{"formula": "Zr diffusion along the coincidence interface of Cu(111) with C-terminated 3C-SiC(-1-1-1)", "case": "matched at 13:9 surface cells, rotated by 13.9°, SiC strained by -1.4% and -1.4%", "xc": "PBEsol", "remark": "the same calculation in r2SCAN missed its lab check; an idealized interface", "migration barrier of the pair of substitutional Zr and a vacancy on Cu sites (along [-101]) [eV]": 1.60, "migration barrier of the pair of substitutional Zr and a vacancy on Cu sites (along [1-21]) [eV]": 1.60}